Computed values

formula  space group  method  bulk modulus [GPa]
Re3P  I-42m  PET-OMat-S (machine-learned potential)  273